DFT results

[r²SCAN] BaFeO2F (space group Imma): volume = 13.4 Å3/atom
[r²SCAN+U+rVV10] K3Fe2Cl9 (space group P-3m1): volume = 24.4 Å3/atom
[r²SCAN+U] NaMoO3 (space group P-1): ρ = 4.35 g/cm3, energy relative to competing phases = 74 meV per atom
[r²SCAN] Sr2AgSi3 (space group Fmmm): volume = 23.9 Å3/atom
[HSE] Ra3Ho4O9 (space group R32) (remark: 4f levels left out): computed electronic band gap = 4.42 eV
[r²SCAN+U] beta2-Na2UF6: total magnetic moment per atom = 0.00 μB/atom
[r²SCAN+D4] GeAs (space group R3m): E_f = 0.05 eV atom⁻¹
[r²SCAN] ZrVF6 (space group R-3), bands: r2scan: energy width W of the d bands nearest the Fermi level = 0.42 eV, largest hopping integral in the frontier d bands = 0.052 eV, energy spread of the frontier d-orbital levels = 0.00 eV
[r²SCAN] Ra2FeMoO6 (space group Fm-3m): largest atom-resolved magnetic moment = 3.73 μ_B, saturation magnetisation μ_0M_s = 0.34 T, absolute spin polarisation at the Fermi level = 100 %
[r²SCAN+rVV10] Tl2Hg2PdCl8 (space group C2/m): total magnetic moment per atom = 0.00 μB/atom
[GGA-PBE] TaMnCo2As2 (space group Pmn21): volume = 13.6 Å3/atom
[r²SCAN] NbRuPd2 (space group P4/mmm): B0 = 241 GPa